DFT results

Task: estimate the r2SCAN+rVV10 result for the rhombohedral LaSb<sub>5</sub>O<sub>12</sub> (10-14)/cubic AlAs (110) interface.
Answer: separation work 1.82 J/m², shortest nearest-neighbor distance across the interface 1.79 angstrom and interface dipole -0.580 eV

Q: What does r2SCAN+rVV10 with HSE06 band edges give for Pnma GeS(100) on Pbam PbZrO3(011)?
A: The hole barrier from GeS into PbZrO<sub>3</sub> is 1.31 eV and the electron barrier from PbZrO<sub>3</sub> into GeS is -0.536 eV.